{"formula": "cubic PbLa2O4", "sg": "#227", "xc": "r²SCAN", "volume [Å3/atom]": 19.7}
{"formula": "orthorhombic ordered AgSn0.5Ge0.5Te2", "sg": "#42", "xc": "PBEsol", "D(E) averaged from about 0.2 eV below to about 0.2 eV above EF [states/eV per atom]": 0.124, "Voigt–Reuss–Hill shear modulus [GPa]": 12.21, "Hill-averaged Young's modulus [GPa]": 32.83, "polycrystalline Poisson's ratio ν (Hill average)": 0.345, "speed of sound (longitudinal, polycrystalline) [km/s]": 2.911, "vt (polycrystal) [km/s]": 1.418}
{"formula": "orthorhombic Pd3Co5", "sg": "#25", "xc": "MACE-MPA-0 (machine-learned potential)", "remark": "without LO-TO splitting", "highest optical phonon frequency at Γ [1/cm]": 244}
{"formula": "cubic TaW2Cu", "sg": "#225", "xc": "BEEF-vdW", "volume [Å3/atom]": 15.9}
{"formula": "Zr2SC MAX phase", "sg": "P63/mmc", "xc": "PBEsol", "D(E) averaged from about 0.2 eV below to about 0.2 eV above EF [states/eV per atom]": 0.188}
{"formula": "orthorhombic C2HBr5", "sg": "#62", "case": "external pressure of 1.5 GPa", "xc": "HSE06+D3(BJ)", "calculated direct band gap [eV]": 4.027, "hole effective mass mh* harmonically averaged over directions [m_e]": 1.920}
{"formula": "BaScSnF", "sg": "P4/nmm", "xc": "r²SCAN", "formation energy [eV/atom]": -1.99}
{"formula": "tetragonal CoSnNi6", "sg": "#123", "xc": "PBEsol", "D(E) averaged from about 0.4 eV below to about 0.4 eV above EF [states/eV per atom]": 1.140, "spin polarization near EF [%]": -50.78, "largest on-site spin moment [Bohr magnetons]": 1.726}
{"formula": "orthorhombic MgLa2Co2", "sg": "#65", "xc": "BEEF-vdW", "D(E) averaged from about 0.2 eV below to about 0.2 eV above EF [states/eV per atom]": 1.114, "spin polarization near EF [%]": -33.06, "largest on-site spin moment [Bohr magnetons]": 0.951}
{"formula": "orthorhombic Ru2Pt4CoCu", "sg": "#21", "xc": "HSE06", "net spin moment [Bohr magnetons per atom]": 1.01}
{"formula": "RuPdP", "sg": "F-43m", "xc": "PET-OMat-S (machine-learned potential)", "remark": "without LO-TO splitting", "highest optical phonon frequency at Γ [1/cm]": 312}
{"formula": "tetragonal CaC2", "sg": "#139", "case": "biaxial ε∥ = +1.5%, (001) plane", "xc": "PBEsol", "total (electronic + ionic) dielectric constant": 10.8}
{"formula": "Sc2SbTe", "sg": "Pmmn", "xc": "PET-OMAD-S (machine-learned potential)", "remark": "without LO-TO splitting", "highest optical phonon frequency at Γ [1/cm]": 267}
{"formula": "I", "sg": "I4/mmm", "case": "at 4 GPa", "xc": "GW (G0W0@PBEsol)", "calculated Eg [eV]": 0.00, "lab value": "I2 (orthorhombic) at ambient pressure: band gap 1.3 eV (approximate value)"}
{"formula": "orthorhombic ordered Mg0.25Zn0.75S0.5Se0.5", "sg": "#25", "xc": "HSE12s", "incompressibility [GPa]": 65}
{"formula": "monoclinic FePt2Mn6", "sg": "#12", "xc": "HSE06", "remark": "not the ground state", "net spin moment [Bohr magnetons per atom]": 3.16}
{"formula": "cubic CaIn2O4", "sg": "#227", "xc": "MACE-MPA-0 (machine-learned potential)", "volume [Å3/atom]": 14.9}
{"formula": "Co3PtCu2", "sg": "Amm2", "case": "on the lattice of Co3NiCu2", "xc": "PBEsol", "D(E) averaged from about 0.2 eV below to about 0.2 eV above EF [states/eV per atom]": 1.014, "spin polarization near EF [%]": -62.35, "largest on-site spin moment [Bohr magnetons]": 1.664}
{"formula": "orthorhombic MnFe5GeGa", "sg": "#38", "case": "under uniaxial strain of +1% in the [010] direction", "xc": "MACE-MPA-0 (machine-learned potential)", "volume [Å3/atom]": 12.2}
{"formula": "ScZnAlSn", "sg": "Pmmm", "xc": "SevenNet-l3i5 (machine-learned potential)", "remark": "without LO-TO splitting", "highest optical phonon frequency at Γ [1/cm]": 229}
{"formula": "orthorhombic Ta2Ni5Pd5", "sg": "#47", "xc": "PBEsol", "calculated Eg [eV]": 0.00}
{"formula": "Mn2SnPb3", "sg": "Fmm2", "case": "-1.2% biaxial strain in the (001) plane", "xc": "r²SCAN", "D(E) averaged from about 0.2 eV below to about 0.2 eV above EF [states/eV per atom]": 0.702, "spin polarization near EF [%]": -35.02, "largest on-site spin moment [Bohr magnetons]": 3.591}
{"formula": "rhombohedral ZnAl4As4S", "sg": "#160", "xc": "MACE-MPA-0 (machine-learned potential)", "volume [Å3/atom]": 22.8}
{"formula": "MgCdHg2Se4", "sg": "I-42m", "case": "+1% biaxial strain in the (110) plane", "xc": "HSE06", "out-of-plane strain normal to (110) [%]": -0.916}